Simulation summary

[DFT (r2SCAN)] YWN3 [C2/c], at 600 K: ω at 50% κph accumulation (100 nm grains) = 65 1/cm, ω at 90% κph accumulation (100 nm grains) = 192 1/cm
[HSE06 with spin–orbit coupling] tetragonal BiGaNi2Zr2 [I-42d, no. 122]: relaxation-time-normalized electrical conductivity of the undoped crystal parallel to the a axis at 300 K = 3.1e-05 ×10¹⁸ per Ω m s, relaxation-time-normalized electrical conductivity of the undoped crystal parallel to the a axis at 600 K = 0.034 ×10¹⁸ per Ω m s, relaxation-time-normalized electrical conductivity of the undoped crystal parallel to the a axis at 900 K = 0.46 ×10¹⁸ per Ω m s, relaxation-time-normalized electrical conductivity of the undoped crystal parallel to the c axis at 300 K = 1.8e-05 ×10¹⁸ per Ω m s, relaxation-time-normalized electrical conductivity of the undoped crystal parallel to the c axis at 600 K = 0.026 ×10¹⁸ per Ω m s, relaxation-time-normalized electrical conductivity of the undoped crystal parallel to the c axis at 900 K = 0.37 ×10¹⁸ per Ω m s
[HSE06 with spin–orbit coupling] BaCaAs2 [P-62m]: electrical conductivity per relaxation time σ/τ of the undoped material at 300 K = 0.00028 ×10¹⁸ per Ω m s, electrical conductivity per relaxation time σ/τ of the undoped material at 600 K = 0.080 ×10¹⁸ per Ω m s, electrical conductivity per relaxation time σ/τ of the undoped material at 900 K = 0.70 ×10¹⁸ per Ω m s
[r2SCAN+U] monoclinic F3SV [P21/c, no. 14], T = 300 K: κL = 1.8 W m-1 K-1, isotopically pure lattice thermal conductivity = 1.8 W m-1 K-1, polycrystalline lattice thermal conductivity (100 nm grain size) = 1.5 W m-1 K-1, lattice component of thermal diffusivity = 0.75 mm²/s, ρc_v = 2.35 MJ/(m³ K), heat-capacity-weighted relative anharmonic linewidth (% of phonon frequency) = 4.1
[r2SCAN+U] Sr2FeSbO6 [P21/c]: vib. free energy (50 K) = 59 meV atom⁻¹, vib. free energy (100 K) = 57 meV atom⁻¹, vib. free energy (200 K) = 46 meV atom⁻¹, vib. free energy (298 K) = 27 meV atom⁻¹, vib. free energy (600 K) = -68 meV atom⁻¹, vib. free energy (1000 K) = -250 meV atom⁻¹
[DFT (r2SCAN)] orthorhombic AuBaFSe [Cmme, no. 67]: vib. free energy (50 K) = 23 meV atom⁻¹, vib. free energy (100 K) = 15 meV atom⁻¹, vib. free energy (200 K) = -12 meV atom⁻¹, vib. free energy (298 K) = -51 meV atom⁻¹, vib. free energy (600 K) = -213 meV atom⁻¹, vib. free energy (1000 K) = -488 meV atom⁻¹
[r2SCAN+U and HSE06] rhombohedral CoO [R-3m, no. 166]: static k value = 13.7; vs expt.: CoO (rock salt, Fm-3m): static permittivity = 13 (298 K, independent of frequency)
[r2SCAN with spin–orbit coupling] orthorhombic CuInS2 [Pna21, no. 33], electrons as charge carriers (remark: The undoped crystal's own electrons and holes change the coefficient by 10 μV/K or more up to 10¹⁸ per cm³ at 600 K and up to 10¹⁹ at 900 K, and the second set's often at heavier doping and lower temperature too. Those values hang on the gap, and on giving electrons and holes the same relaxation time. r2SCAN usually makes a gap too narrow. HSE06 gives these bands a gap of 1.21 eV): max. power factor/τ (T = 300 K) = 1.1 ×10¹⁰ W/(m K² s), max. power factor/τ (T = 600 K) = 3.2 ×10¹⁰ W/(m K² s), max. power factor/τ (T = 900 K) = 5.9 ×10¹⁰ W/(m K² s)